Calculations on rhombohedral ScBi$_2$FeO$_6$ (space group R3) with PBEsol+U yield a volume per atom of 13.0 A^3/atom.